Computed values

DFT (r2SCAN) run on LiMn2Rh3 (P4/mmm) finished: volume = 13 Å^3/atom
OFR2 run on AgRa2ReS4O2 (#139) finished: volume = 22 Å^3/atom
MACE-MPA-0+D3(BJ) (machine-learned potential) run on GaAl2N3 (#9) finished: volume = 11 Å^3/atom
PET-MAD-S 1.6 (machine-learned potential) run on Sc4Pb5Ge3 (Cm) finished: volume = 23 Å^3/atom